Calculated properties

| crystal | space group | case | functional | remark | result |
|---|---|---|---|---|---|
| Al<sub>2</sub>SiO<sub>5</sub> on (0001)-oriented GaN | - | N atom (bonded to 4 Ga at 1.90 to 2.00 Å; 2.3 Å from the defect's centre; 6.2 Å into the GaN from the interface at the N face (000-1) of GaN) at interstitial H (charge -1; 4.9 Å into the GaN from the interface at the N face (000-1) of GaN) in a stack | HSE06 | one small model of the interface | N IAO charge (ground state) -0.85 e |
| the aqueous oxidation of the Si-H bond of Si-H on the dimer of a nine-atom cage cut from Si(100) and capped with H (a cluster model of silicon) by H2SO5 | - | 3 further explicit waters, etchant at 1 mol/L, its parts already together, one-step oxidation | LC-ωPBE-D3(BJ)/SMD//B3LYP-D4 | this method missed its lab check; B3LYP-D4 and ωB97M-V disagree, so the saddle may be misplaced | ΔG‡(25 °C, largest rise from reactants or any earlier minimum) 151.8 kJ mol⁻¹; lg(k/s⁻¹) per bond from Eyring theory at 25 °C and c(preassociated etchant) = 1 mol/L -13.8 |
| direct conversion of solid Mn<sub>2</sub>(C<sub>8</sub>H<sub>20</sub>O<sub>4</sub>Sb)<sub>4</sub> into Mn<sub>2</sub>(C<sub>8</sub>H<sub>20</sub>O<sub>4</sub>Sb)<sub>4</sub> vapor | - | molecular crystal, SG P-1, 1 f.u./primitive cell | r²SCAN-D4//rev-vdW-DF2 | the same calculation in rev-vdW-DF2 missed its lab check on differences between like compounds | magnitude of the static lattice energy (vibrations neglected) 232.4 kJ mol⁻¹; enthalpy of sublimation at 298 K, estimated as the static sublimation energy minus 2RT 227.5 kJ mol⁻¹; ΔE<sub>disp</sub> (D4 part of the static sublimation energy) 157.6 kJ mol⁻¹ |
| (100) surface of LiF | - | ligand transfer F* + AlCl2(CH3) → Cl* + AlFCl(CH3), which hands Cl to a top Li atom (originally bonded to 5 F), in-plane supercell area: 1.18 nm2 | r²SCAN+rVV10 | - | d(Cl–Li) of the new bond in the product 2.37 angstrom |
| Al3Sc | Pm-3m | L12 structure, in compression along [110], other stresses relaxed | r2SCAN | past the first instability in r2SCAN | (V − V<sub>0</sub>)/V<sub>0</sub> at 18% strain in compression -13.1 %; (V − V<sub>0</sub>)/V<sub>0</sub> at 20% strain in compression -14.6 %; (V − V<sub>0</sub>)/V<sub>0</sub> at 22% strain in compression -15.7 %; (V − V<sub>0</sub>)/V<sub>0</sub> at 24% strain in compression -17.0 %; (V − V<sub>0</sub>)/V<sub>0</sub> at 26% strain in compression -19.0 %; (V − V<sub>0</sub>)/V<sub>0</sub> at 28% strain in compression -20.6 % |
| otherwise clean Ge(001)-2×1 | - | reaction SH* → S* + H* (decomposition of an adsorbed fragment; the group's H moves to a surface Ge atom that is two bonds from its site, and its S atom bonds to a surface Ge atom that is bonded to its site) at the two atoms of one dimer (Ge-SH and Ge-H), 2.56 nm² cell | rev-vdW-DF2//r²SCAN+rVV10 | r2SCAN+rVV10 missed its lab check on barriers; may be too high, as neighbouring dimers tilt alike at a saddle | activation barrier, largest rise from a minimum to a saddle 1.15 eV; activation energy of the reverse step, largest rise from a minimum to a saddle 1.16 eV |
| an extra K atom in amorphous Ta50C25N25 | - | relaxed from the largest voids, mean over sites | r2SCAN | this method missed its lab check; a learned potential made the glass; other atoms move most in some hops; single hops understate the barrier to diffusion | lowest single-hop migration barrier 2.36 eV; saddle-point energy of the lowest-barrier hop relative to bulk K 5.77 eV |
| polar orthorhombic (Pca21) HfO2 with Sc on 6.25% of the cation sites and W on 3.12% of the cation sites | - | stress-free, one quasi-random Hf29Sc2WO64 cell, uniform polarization reversal with the polar and spacer layers swapping roles | LDA | not checked against measurements | reaction energy of polarization switching, E<sub>final</sub> − E<sub>initial</sub>, without dopant rearrangement 0.9 meV per formula unit; spontaneous polarization P<sub>s</sub> (half the switched charge along c) 56.8 μC/cm2 |
| hydroxylated MgO(111), with 13.1 bridging OH per nm², after adsorbing 6.6 HCl per nm² | - | removal of one surface atom as H2O(g), 0.92 nm² cell | rev-vdW-DF2//r²SCAN+rVV10 | not checked against measurements; a rebuilt layer, which a real surface needn't reach; an upper bound | energy of removal at the most favourable site found, using surface ligands where any are needed 1.36 eV |
| shorted MIM capacitor with a wurtzite Al<sub>0.67</sub>Sc<sub>0.33</sub>N(0001) dielectric and Pt(111) electrodes | - | 8 cation planes thick, ordered alloy with zigzag chains of the rarer cation, fcc Pt strained to fit the film, single domain, with 1/3 O added for each outermost cation at its top interface, polarized toward the top interface | r²SCAN+rVV10 | not checked against measurements; an interface reacted; includes any change in the interface's reconstruction | oxidation energy of the stoichiometric interface (relative to O<sub>2</sub> at 0 K, uncorrected) -3.11 eV per O added |
| O vacancy with 2 N in place of 2 O beside it near the interface of orthorhombic HfO2(100) on amorphous SiO2 | - | 0.3 Å from interface 1, on the orthorhombic HfO<sub>2</sub> side | HISS | one site in one model; shallow levels aren't counted; the defect moves or rebonds away from this site; includes a wider rearrangement of the stack; a more oxidized form may be more stable | stable charge state with the Fermi level at the VBM of orthorhombic HfO<sub>2</sub> 4 e; stable charge state with the Fermi level at the CBM of orthorhombic HfO<sub>2</sub> -2 e |
| amorphous oxide of In and Ga in the atomic ratio 2:1 | - | O atom (bonded to 2 In and 1 Ga at 1.82 to 2.25 Å), quenched structure 6, no defects | r2SCAN | such values missed their lab check; a learned potential made the glass | nuclear quadrupole coupling constant C_Q of ¹⁷O 5.31 MHz; quadrupolar asymmetry parameter η<sub>Q</sub> 0.85 |
| theta-aluminum(III) oxide | - | Si-vacancy pair (Si<sub>Al</sub>–V<sub>Al</sub>), charge -2, C2h symmetry, atom: the defect's Si, with 6 O as neighbours | r2SCAN | - | highest local vibrational mode (LVM) frequency with only this atom allowed to move 646 cm^-1; Einstein wavenumber along the intermediate principal axis (all other atoms fixed) 489 cm^-1; single-atom vibrational frequency in the softest direction with all other atoms frozen 423 cm^-1 |
| amorphous oxide of In and Ga in the atomic ratio 1:2 | - | Ga atom (neighbours O at 1.82, 1.86 and 1.92 Å; H at 1.57 Å; nearest metal Ga at 3.06 Å; 1.57 Å from the defect) at an O vacancy holding one H (charge -1; as H on metal; the missing O was bonded to 1 In and 2 Ga; nearest metals Ga at 1.8 Å, In at 2.1 Å, Ga at 2.4 Å, In at 3.0 Å and Ga at 3.6 Å) | r²SCAN ΔSCF | not checked against measurements; a learned potential made the glass; it may ionize in a larger cell; metals trap two of the electrons, and in HSE06 such forms are almost never as stable as charge +1; without the cell's charged background, about 0.2 eV higher per unit of positive charge | Ga 2p BE shift vs. mean Ga BE of the defect-free film -0.20 eV |
| orthorhombic titanium monosilicide | No. 62 | Pd-for-Si substitution | r2SCAN | - | net Bader charge of palladium -1.68 e; local magnetic moment on Pd 0 μ_B; V<sub>rel</sub> 6.3 Å3; shortest Pd-Si interatomic distance 2.37 angstrom; shortest Pd-Ti interatomic distance 2.63 angstrom |
| Ni(iPr-amd)2 adsorbed on Al-terminated NiAl(100) | - | iPr-amd: N,N'-diisopropylacetamidinate | r²SCAN+rVV10//rev-vdW-DF2 | the same calculation in rev-vdW-DF2 missed its lab check on binding energies; an adsorbed state has a lower form, perhaps behind a barrier; some starts fell apart, so it may be short-lived | adsorption free energy in the harmonic approximation at 200 °C and 10 Pa 0.42 eV; adsorption free energy in the harmonic approximation at 300 °C and 10 Pa 0.74 eV; adsorption free energy in the harmonic approximation at 400 °C and 10 Pa 1.05 eV |
| hydroxylated α-cristobalite SiO<sub>2</sub>(101) (single silanols, 4.9 OH/nm²) | - | band of the symmetric C-H stretch of CH3 bonded to N (6 modes per cell) at the reacting site after the step B-O-H* + Hf(NMe2)4 → B-O-Hf(NMe2)3* + HNMe2 (earlier: BCl3 binds at O-H and loses Cl as HCl, then H2O replaces the grafted group's Cl with OH, releasing HCl (twice)), slab model with a cell area of 1.6 nm² | r²SCAN+rVV10 | the product may have lower forms | average length of the bonds undergoing the stretching vibration 1.101 angstrom; Cartesian interatomic force constant along the bond 27.4 eV/Å² |
| monoclinic hafnium(IV) oxide | - | Nb-Zr pair (Nb<sub>Hf</sub>–Zr<sub>Hf</sub>), charge -1, spin 1, about C1 symmetry, nucleus: Hf with 7 O at 2.06 to 2.25 Å, 3.39 Å from the atom with the most spin | PBEsol on HSE06 geometries | - | net spin within the atom's Voronoi cell 0.014 electrons |
| unpassivated (0001) face of hexagonal La<sub>2</sub>O<sub>3</sub> | - | ordered monolayer of the sulfonic acid C12H26O3S (R-SO3H → RSO3* + H*, R = dodecyl, H* on a surface anion), grafting density 4.99 molecules/nm², 2 per simulation cell | r²SCAN+rVV10 on rev-vdW-DF2 geometries | this kind of calculation missed its lab check; such changes were mostly too negative; includes a rearrangement of the surface | Φ<sub>coated</sub> − Φ<sub>uncoated</sub> (step in E<sub>vac</sub> at zero band bending) -1.19 eV |
| bare Cu(100) slab | - | Cl atom (bonded to 4 Cu of the surface) of the adsorbed product of the step SiH2Cl2 → SiH2Cl* + Cl*, adsorption density 0.99 nm⁻² | r²SCAN ΔSCF on r²SCAN+rVV10 geometries | its lab check passed, but had no case like this; the product may have lower forms | Cl 2p3/2 binding energy (referenced to the Fermi level, calibrated to one measured line) 198.71 eV |
| tetragonal strontium titanium trioxide | - | Co-for-Ti substitution, charge -1, spin 2, about C1 symmetry, nucleus: Ti with 6 O at 1.88 to 2.05 Å, 3.89 Å from the atom with the most spin | r²SCAN on HSE06 geometries | hardly checked against measurements for such a metal; the ground state is unsure; some of the distortion may be the host's own; in a test radical the isotropic part was over 25% off the all-electron value | isotropic hyperfine parameter a for ⁴⁷Ti -0.87 MHz; ⁴⁷Ti anisotropic hyperfine coupling b (A∥ = a + 2b) -0.39 MHz |
| bixbyite Y<sub>2</sub>O<sub>3</sub> exposing an adsorbate-free (111) plane | - | surface O atom (bonded to H and 3 Y; 0.2 Å above the adsorbate-free surface's top heavy atom) beside reacted hexafluoroacetylacetone (enol) (split into C5HF6O2 (on Y) and H (on O)), adsorption density 0.52 nm⁻² | PBEsol ΔSCF on r²SCAN+rVV10 geometries | its lab check passed, but had no case like this; other products may be lower | BE(O 1s) relative to E<sub>vac</sub> of the surface prior to adsorption (single-line experimental calibration) 536.57 eV; O 1s core-level shift with respect to the substrate line 2.52 eV |
| breaking of the Si-Ge bond in a cluster model of SiGe, SiH<sub>2</sub>(OH)-GeH<sub>3</sub>, on reaction with F⁻ in the aqueous phase | - | plus 3 explicit H2O, etchant conc. 1 M, proceeding associatively | ωB97M-V/SMD//B3LYP-D4 | this method missed its lab check; no saddle was found, so a constrained structure stands in for it | electronic energy of the first saddle point (Si–F bond formation) measured from the separated reactants -36.8 kJ mol⁻¹ |
| amorphous oxide of Ga and Zn in the atomic ratio 2:1 | - | O atom (bonded to 1 Ga and 3 Zn; to 1 Ga and 2 Zn without the defect; 2.69 Å from the defect) at interstitial H (charge -1; as H on metal; nearest metals Ga at 1.6 Å, Zn at 1.8 Å, Ga at 2.9 Å, Ga at 3.2 Å and Zn at 3.2 Å) | r2SCAN | not checked against measurements; a learned potential made the glass; usually not the lowest form at this charge; without the cell's charged background, about 0.2 eV higher per unit of positive charge; with the core hole its sign may differ | O 1s XPS binding energy shift (initial-state approximation) referenced to the mean of all O sites in the defect-free film -0.29 eV; initial-state oxygen 1s core-electron binding energy minus that of the same atom without the defect -0.04 eV |
| amorphous oxide of Ga and Zn in the atomic ratio 1:5 | - | O atom (bonded to 4 Zn; 3.39 Å from the defect) at interstitial H (charge -1; as a hydroxyl; nearest metals Zn at 2.3 Å, Zn at 2.4 Å, Zn at 2.6 Å, Ga at 2.6 Å and Zn at 2.6 Å) | HSE06 on r²SCAN geometries | such values missed their lab check; a learned potential made the glass; metals trap two of the electrons, and in HSE06 such forms are almost never as stable as charge +1; includes a lasting rearrangement of the glass | nuclear quadrupole coupling constant C_Q of ¹⁷O 1.98 MHz |
| wurtzite AlN with Y on 33.3% of the cation sites | - | (0001) film at -1% biaxial strain, one quasi-random Al32Y16N48 cell, uniform polarization reversal through the layered hexagonal structure | r²SCAN+rVV10 | - | cell volume per cation at the saddle point 23.92 Å3; lattice parameter ratio c/a of the transition-state structure 1.520; calculated E<sub>gap</sub> (at the transition state) 2.28 eV |
| InSb:N (F-43m, N_N = 9.0×10²⁰ cm⁻³, 6.25% of Sb sites) | - | without spin-orbit coupling, r2SCAN+rVV10 cell size and shape kept as before doping, periodically spaced neutral dopants | TASK on r²SCAN geometries | not checked against measurements; the doped cell's gap is inverted; the doped cell is a semimetal | impurity potential seen by electrons 0.72 eV from E<sub>C</sub> at a crystal momentum transfer of 0.96 Å⁻¹ (rms matrix element × V<sub>cell</sub>) 170 eV Å³ |
| V_O–2H complex near the o-Hf<sub>0.5</sub>Zr<sub>0.5</sub>O<sub>2</sub>(100)/a-SiO<sub>2</sub> interface | - | 5.9 Å from interface 1, on the orthorhombic Hf<sub>0.5</sub>Zr<sub>0.5</sub>O<sub>2</sub> side | TASK | one site in one model; a metastable level in HSE06; the same calculation in HSE06 missed its lab check | trap energy above the o-Hf<sub>0.5</sub>Zr<sub>0.5</sub>O<sub>2</sub> valence band maximum, +2/+1 transition 4.24 eV; trap energy above the o-Hf<sub>0.5</sub>Zr<sub>0.5</sub>O<sub>2</sub> valence band maximum, +1/0 transition 1.49 eV |
| aqueous oxidation of the Si-C bond in SiF<sub>3</sub>-CH<sub>2</sub>SiH<sub>3</sub>, a cluster model of SiC or SiCO, by H<sub>2</sub>SO<sub>5</sub> | - | 3 extra explicit H2O, preassociated etchant at 1 mol/L, multistep oxidation | ωB97M-V/SMD//B3LYP-D4 | this method missed its lab check | E<sub>el</sub>(reactant complex) − E<sub>el</sub>(separated reactants) -20.7 kJ mol⁻¹; relative electronic energy of TS1 (Si–O formation and H transfer, separated reactants set to zero) 10.7 kJ mol⁻¹; electronic energy ΔE of the addition intermediate referenced to the free reactants 11.1 kJ mol⁻¹; E<sub>elec</sub>(PC) rel. to isolated reactants -364.2 kJ mol⁻¹ |
| bare rutile GeO2(110) | - | etch step *GeBr2 + HBr(g) → *GeBr2-Br + H (on 1 O) (HBr splitting its H-Br bond; once the site has reacted with 2 HBr), 1.07 nm² cell | RPBE//r²SCAN+rVV10 | not checked against measurements; an adsorbed atom ends beneath the surface; other bonds change too; sensitive to the slab's thickness | lowest-energy-product ΔE for the same dissociation, from separated reactants, bonding may differ from the equation -0.79 eV |
| amorphous oxide of Ga and Zn in the atomic ratio 1:1 | - | O atom (bonded to 1 Ga and 2 Zn; 3.70 Å from the defect) at an O vacancy holding one H (charge +1; as H on metal; the missing O was bonded to 1 Ga and 3 Zn; nearest metals Zn at 2.0 Å, Zn at 2.0 Å, Ga at 2.1 Å, Zn at 2.1 Å and Ga at 3.2 Å) | HSE06 on r²SCAN geometries | such values missed their lab check; a learned potential made the glass | nuclear quadrupole coupling constant C_Q of ¹⁷O 3.13 MHz |
| α-Ga<sub>2</sub>O<sub>3</sub> (R-3c) doped with Cl on 2.08% of the O sites (1.3×10²¹ cm⁻³) | - | neutral dopants arranged periodically, fixed undoped r2SCAN cell, without spin-orbit interaction | HSE06 on r²SCAN geometries | not checked against measurements | VBM shift upon doping, with host-core alignment -0.020 eV; unfolded spectral weight of the valence band maximum 96 %; percentage contribution of chlorine to the valence band maximum (VBM) 2.5 %; shift of the conduction band minimum on doping, referenced to the host atomic cores -0.113 eV; unfolded weight at the conduction band edge E<sub>c</sub> 98 %; atom-projected weight of Cl at the conduction band edge E<sub>C</sub> 0.9 % |